[LAK on r2SCAN+rVV10 geometries] 2H-MoSe2:Nb (P63/mmc, [Nb] = 6.7×10²⁰ cm⁻³, 4.17% of Mo sites), bulk layered crystal, periodic array of neutral dopants, at the undoped r2SCAN+rVV10 lattice, no spin-orbit coupling (remark: not checked against measurements; the sampled k-points may miss some valleys): Fermi level below the valence band edge (undoped host with as many holes in jellium) = 0.293 eV
[r2SCAN] boron-doped 4H-SiC (P6_3mc) containing 1.0×10²¹ cm⁻³ of substitutional B_Si (2.08% of that sublattice), periodic array of neutral dopants, site beside 4 C (hexagonal), at the undoped r2SCAN lattice, site symmetry 3m, no spin-orbit coupling (remark: not checked against measurements; another form is close in energy, and other methods may prefer it): Fermi level below the valence band edge (undoped host with as many holes in jellium) = 0.162 eV